Computed values

At the r2SCAN+rVV10 level, the (111) surface of Mg2Zr5O12 (space group P-1) shows a surface energy of 1.14 J/m^2. According to r2SCAN+rVV10, the (102) surface of ZnBeO2 (space group I-42d) has a surface energy of 1.53 J/m^2. According to r²SCAN, the (001) surface of Sc6TeSe2 (space group #14) has a surface energy of 0.84 J/m^2. According to r2SCAN+rVV10, the (112) surface of Cu2AgAsTe4 (space group #82) has a surface energy of 0.41 J/m^2.